Calculated properties

| crystal | space group | case | theory | min. optical phonon freq. at Γ (imag. as negative) [cm⁻¹] |
|---|---|---|---|---|
| tetragonal K2TlVSe4 (potassium thallium vanadium selenide) | I-42m, #121 | [001] axis strained uniaxially by -1% | PET-OMat-S+D3(BJ) (machine-learned potential) | 40.18 |